Within rev-vdW-DF2, AlB2N3 (space group No. 63) is found to have a volume of 10.5 Å³/atom.